According to r2SCAN+rVV10, palladium dioxide (PdO₂) (space group #164) has a bulk over shear modulus of 1.58, a longitudinal sound speed of 4.77 km/s, a transverse sound speed of 2.79 km/s, a mean sound speed of 3.10 km/s, a Debye temperature of 413 K and a minimum lattice thermal conductivity of 1.2 W/(m K).
At the r2SCAN level, IrPtRhY₃Zn₃ (space group #174) (remark: metallic, and in good metals electrons carry most of the heat) shows a bulk over shear modulus of 3.25, a longitudinal sound speed of 4.16 km/s, a transverse sound speed of 1.94 km/s, a mean sound speed of 2.19 km/s, a Debye temperature of 244 K and a minimum lattice thermal conductivity of 0.63 W/(m K).
According to r2SCAN, CoPd₂Pt₂ (space group #139) (remark: metallic, and in good metals electrons carry most of the heat) has a bulk over shear modulus of 2.63, a longitudinal sound speed of 4.61 km/s, a transverse sound speed of 2.32 km/s, a mean sound speed of 2.60 km/s, a Debye temperature of 318 K and a minimum lattice thermal conductivity of 0.87 W/(m K).
According to r2SCAN, Nb₂Se₄Zn (space group #12) (remark: metallic, and in good metals electrons carry most of the heat) has a bulk over shear modulus of 2.38, a longitudinal sound speed of 4.35 km/s, a transverse sound speed of 2.26 km/s, a mean sound speed of 2.52 km/s, a Debye temperature of 276 K and a minimum lattice thermal conductivity of 0.66 W/(m K).
At the r2SCAN level, Al₁₀La₂Ni (space group #139) (remark: metallic, and in good metals electrons carry most of the heat) shows a bulk over shear modulus of 1.59, a longitudinal sound speed of 6.16 km/s, a transverse sound speed of 3.60 km/s, a mean sound speed of 3.99 km/s, a Debye temperature of 441 K and a minimum lattice thermal conductivity of 1.0 W/(m K).
According to r2SCAN, ordered Cu₂Hg₀.₆Zn₀.₄SnS₄ (space group #5) has a bulk over shear modulus of 2.70, a longitudinal sound speed of 4.59 km/s, a transverse sound speed of 2.28 km/s, a mean sound speed of 2.56 km/s, a Debye temperature of 278 K and a minimum lattice thermal conductivity of 0.68 W/(m K).
According to r2SCAN, MnO₈Pd₃ (space group #166) has a bulk over shear modulus of 1.84, a longitudinal sound speed of 5.45 km/s, a transverse sound speed of 3.06 km/s, a mean sound speed of 3.41 km/s, a Debye temperature of 438 K and a minimum lattice thermal conductivity of 1.2 W/(m K).
According to r2SCAN+U, Ca₃Cr₂O₇ (space group #36) has a bulk over shear modulus of 1.98, a longitudinal sound speed of 8.18 km/s, a transverse sound speed of 4.49 km/s, a mean sound speed of 5.00 km/s, a Debye temperature of 665 K and a minimum lattice thermal conductivity of 1.9 W/(m K).
According to r2SCAN, CuGe₃P₄ (space group #31) (remark: metallic, and in good metals electrons carry most of the heat) has a bulk over shear modulus of 1.73, a longitudinal sound speed of 5.84 km/s, a transverse sound speed of 3.34 km/s, a mean sound speed of 3.71 km/s, a Debye temperature of 410 K and a minimum lattice thermal conductivity of 0.96 W/(m K).
At the r2SCAN+rVV10 level, PS₂ScSe₂ (space group #2) shows a bulk over shear modulus of 1.61, a longitudinal sound speed of 3.57 km/s, a transverse sound speed of 2.08 km/s, a mean sound speed of 2.31 km/s, a Debye temperature of 241 K and a minimum lattice thermal conductivity of 0.53 W/(m K).
According to r2SCAN, La₃NiSn₇ (space group #38) (remark: metallic, and in good metals electrons carry most of the heat) has a bulk over shear modulus of 1.80, a longitudinal sound speed of 3.87 km/s, a transverse sound speed of 2.19 km/s, a mean sound speed of 2.43 km/s, a Debye temperature of 242 K and a minimum lattice thermal conductivity of 0.51 W/(m K).
According to r2SCAN, Sc2IrPdGa4 (space group Amm2) (remark: metallic, and in good metals electrons carry most of the heat) has a bulk over shear modulus of 2.60, a longitudinal sound speed of 4.80 km/s, a transverse sound speed of 2.42 km/s, a mean sound speed of 2.71 km/s, a Debye temperature of 316 K and a minimum lattice thermal conductivity of 0.82 W/(m K).